Computed values

* C1 S1 Sc4 (#12): DFT-r2SCAN cell volume per atom 19.6 Å³ per atom